{"compound": "cubic NbOsK₂O₆", "space_group": "Fm3̄m, no. 225", "method": "r2SCAN+rVV10", "volume [Å³ per atom]": 12.2}
{"compound": "monoclinic RuMn₃TiP₄", "space_group": "P2₁/m, no. 11", "method": "r2SCAN+rVV10", "volume [Å³ per atom]": 12.4}
{"compound": "Sr4O2(SO4)S", "space_group": "P1", "method": "DFT-r2SCAN", "volume [Å³ per atom]": 18.1}
{"compound": "triclinic Cr₂AlLa₂N₅", "space_group": "P1̄, no. 2", "method": "DFT-r2SCAN", "volume [Å³ per atom]": 13.3}
{"compound": "monoclinic CrMgCuLiO₄", "space_group": "Cm, no. 8", "method": "r2SCAN+U", "volume [Å³ per atom]": 9.1}
{"compound": "triclinic Pb₄Pd₅CoSe₂S₂", "space_group": "P1̄, no. 2", "method": "DFT-r2SCAN", "volume [Å³ per atom]": 21.0}
{"compound": "monoclinic Sc₂BiF₃", "space_group": "C2/m, no. 12", "method": "r2SCAN+rVV10", "volume [Å³ per atom]": 17.1}
{"compound": "monoclinic GaO", "space_group": "P2₁/c, no. 14", "system": "spin-unpolarized", "method": "DFT-r2SCAN", "volume [Å³ per atom]": 15.9}
{"compound": "orthorhombic AlBiO₃", "space_group": "P2₁2₁2₁, no. 19", "method": "DFT-r2SCAN", "volume [Å³ per atom]": 15.0}
{"compound": "triclinic Mo₆V₃In₂S₁₈", "space_group": "P1̄, no. 2", "method": "DFT-r2SCAN", "volume [Å³ per atom]": 21.8}
{"compound": "triclinic Al₂BeTeSe₃", "space_group": "P1, no. 1", "method": "r2SCAN+rVV10", "volume [Å³ per atom]": 23.8}
{"compound": "trigonal Sn₂TlV₉", "space_group": "P3̄c1, no. 165", "method": "DFT-r2SCAN", "volume [Å³ per atom]": 16.0}
{"compound": "tetragonal SnFr₄Te₄", "space_group": "P4̄2₁c, no. 114", "method": "r2SCAN+rVV10", "volume [Å³ per atom]": 53.3}
{"compound": "orthorhombic VTiAgO₅", "space_group": "Pna2₁, no. 33", "method": "DFT-r2SCAN", "volume [Å³ per atom]": 13.9}
{"compound": "monoclinic NiTcSi₂", "space_group": "C2, no. 5", "method": "DFT-r2SCAN", "volume [Å³ per atom]": 12.1}
{"compound": "monoclinic ordered AlTa₀.₂₅Nb₀.₇₅O₄", "space_group": "P2, no. 3", "method": "DFT-r2SCAN", "volume [Å³ per atom]": 10.0}
{"compound": "Ta7Si", "space_group": "C2/m", "method": "DFT-r2SCAN", "volume [Å³ per atom]": 17.4}
{"compound": "tetragonal ordered Hg₀.₂Zn₀.₈Se", "space_group": "I4̄, no. 82", "method": "r2SCAN+rVV10", "volume [Å³ per atom]": 23.6}
{"compound": "monoclinic In₂SiO₃", "space_group": "C2/m, no. 12", "method": "DFT-r2SCAN", "volume [Å³ per atom]": 20.2}
{"compound": "Zr2TiGe3N8", "space_group": "P21/m", "method": "DFT-r2SCAN", "volume [Å³ per atom]": 12.2}
{"compound": "CoInSn2", "space_group": "P21/m", "method": "DFT-r2SCAN", "volume [Å³ per atom]": 21.6}
{"compound": "TaFeAl2", "space_group": "P3m1", "method": "DFT-r2SCAN", "volume [Å³ per atom]": 14.6}
{"compound": "hexagonal Al₃NiNb₂", "space_group": "P6₃/mmc, no. 194", "method": "DFT-r2SCAN", "volume [Å³ per atom]": 14.8}
{"compound": "HfGeF8", "space_group": "P6222", "method": "r2SCAN+rVV10", "volume [Å³ per atom]": 13.7}